ordered InAs0.25P0.75 in P-43m, F_{i} defect, an ordered alloy by DD-RSH-CAM => d_min(F–P), q = +1 1.65 Å, d_min(F–In), q = -1 2.37 Å